Computed values

Compound	Space group	Functional	Result
F₈Sc₂Zn	C2/m	r2SCAN meta-GGA	NN Zn–F separation 1.91 Å; NN Sc–F separation 1.97 Å
Cs₃CuK₂P₂	R-3m	r2SCAN+rVV10	NN Cu–P separation 2.23 Å; NN K–P separation 3.32 Å; NN Cs–Cu separation 3.46 Å; NN Cs–K separation 3.61 Å
Zr5Ti5Sn6	Amm2	r2SCAN meta-GGA	minimum Ti–Ti interatomic distance 2.78 Å; NN Ti–Sn separation 2.81 Å; NN Zr–Sn separation 2.88 Å
AgSbSeTe	Cm	r2SCAN+rVV10	NN Sb–Se separation 2.51 Å; NN Ag–Se separation 2.70 Å; NN Ag–Te separation 2.82 Å
BiIn₂Sb	P-4m2	r2SCAN+rVV10	NN In–Sb separation 2.84 Å; NN In–Bi separation 2.89 Å
Mo₃Ti	Immm	r2SCAN meta-GGA	minimum Mo–Mo interatomic distance 2.69 Å; NN Ti–Mo separation 2.71 Å
Cr₂EuNaO₈	I-4	r2SCAN meta-GGA	NN Cr–O separation 1.65 Å; NN Eu–O separation 2.43 Å; NN Na–O separation 2.48 Å
AgBa₄Ca	C2/c	r2SCAN meta-GGA	NN Ba–Ag separation 3.37 Å; NN Ba–Ca separation 4.05 Å
AlCu₅Zn	Cmcm	r2SCAN meta-GGA	NN Cu–Zn separation 2.37 Å; NN Cu–Al separation 2.44 Å
Mn2I3Br	P3m1	r2SCAN+U+rVV10	NN Mn–Br separation 2.75 Å; NN Mn–I separation 2.90 Å
AsCoMo	Pnma	r2SCAN meta-GGA	NN Co–As separation 2.30 Å; NN Mo–As separation 2.50 Å
MoNaO₆Si₂	C2/c	r2SCAN+U	NN Si–O separation 1.58 Å; NN Mo–O separation 2.08 Å; NN Na–O separation 2.26 Å
CsFe₂I₈Li	P-3	r2SCAN+U+rVV10	NN Fe–I separation 2.55 Å; NN Li–I separation 2.97 Å; NN Cs–I separation 4.14 Å
MgCo4O8	C2	r2SCAN+U	NN Co–O separation 1.83 Å; NN Mg–O separation 1.93 Å
BRbSe₃Tl₂	P2₁/m	r2SCAN+rVV10	NN B–Se separation 1.95 Å; NN Tl–Se separation 3.13 Å; NN Rb–B separation 3.26 Å
Cs2CuAuI6	I4/mmm	r2SCAN+rVV10	NN Cu–I separation 2.48 Å; NN Au–I separation 2.68 Å; NN Cs–I separation 4.09 Å
La8RhIr3Au3	R-3m	r2SCAN meta-GGA	NN La–Rh separation 2.87 Å; NN La–Ir separation 2.90 Å; NN La–Au separation 3.17 Å
Cu₃NbO₁₂Ti₃	R-3	r2SCAN meta-GGA	NN Cu–O separation 1.90 Å; NN Ti–O separation 1.96 Å; NN Nb–O separation 1.98 Å
Bi₂Cs₂PaS₆	C2/m	r2SCAN+rVV10	NN Pa–S separation 2.75 Å; NN Bi–S separation 2.82 Å; NN Cs–S separation 3.49 Å
C₁₀H₁₀Cl₂N₂O	P-1	r2SCAN+rVV10	NN H–N separation 1.03 Å; NN C–H separation 1.08 Å; NN C–O separation 1.23 Å; NN C–N separation 1.29 Å; minimum C–C interatomic distance 1.39 Å; NN C–Cl separation 1.74 Å
LaZn₁₂	I4/mmm	r2SCAN meta-GGA	minimum Zn–Zn interatomic distance 2.55 Å; NN La–Zn separation 3.18 Å
Gd₆O₁₂Te	R-3	r2SCAN meta-GGA	NN Te–O separation 1.95 Å; NN Gd–O separation 2.23 Å
Cl₆Fe₂KRb	C2/c	r2SCAN+U+rVV10	NN Fe–Cl separation 2.26 Å; NN K–Cl separation 2.98 Å; NN Rb–Cl separation 3.27 Å
Cd₂O₃Sr	Immm	r2SCAN meta-GGA	NN Cd–O separation 2.31 Å; NN Sr–O separation 2.47 Å